formula	case	theory	pre-kick mean Hf-O bond length to the surface [angstrom]	pre-kick mean Hf-F bond length to the surface [angstrom]	net Bader charge of the kicked hafnium atom prior to recoil [e]	average net atomic charge (Bader) per F atom bonded to it before the recoil is applied [e]	average net atomic charge (Bader) per O atom bonded to it before the recoil is applied [e]
fluorine-modified reconstructed m-HfO2(001), with O replaced by 2 F (2.8 per 100 Å²)	recoil ejection of Hf from the surface, Hf given momentum along the outward surface normal, 4 Hf-O and 2 Hf-F bonds to the rest of the surface, Δz = 1.21 Å below the highest atom, 1.06 nm² cell, 0 K	r²SCAN	2.11	2.08	2.64	-0.73	-1.30